Computed values

Crystal & Symmetry & System & Theory & Result \\
\hline
hexagonal Hf$_{6}$CoTe$_{2}$ & #189 & - & r2SCAN+rVV10 & current spin polarization P (majority minus minority) 0.0 %; square root of the Fermi-surface average of v_F² 4.27 10⁵ m/s; smallest unscreened plasma frequency for any polarisation direction 1.33 eV; resistivity scaling figure of merit ρ$_{0}$ × λ 18.5 10⁻¹⁶ Ω m²; ρλ figure of merit along the optimum axis 6.9 10⁻¹⁶ Ω m²; resistivity times electron mean free path along the axis where the product is largest 113.4 10⁻¹⁶ Ω m² \\
tetragonal Na$_{3}$TlSe & #129 & spin-paired calculation & r2SCAN+rVV10 & volume 26.4 Å³/atom \\